[PBEsol] Ti2VO4 (Fdd2), (1 0 0) surface plane, t_film = 9.5 Å: vacuum work function = 3.96 eV
[PBEsol] MgTaGe (P4/nmm), (0 0 1) surface plane, t_film = 14.0 Å: vacuum work function = 3.98 eV
[HSE06] Sc2InS (R-3m), (11-20) surface plane, t_film = 5.3 Å: vacuum work function = 3.25 eV
[HSE06] LaRhPdSbAs, (100) film, approximately 9 Å thick, indexed in the unit cell of the ordered structure: vacuum work function = 4.22 eV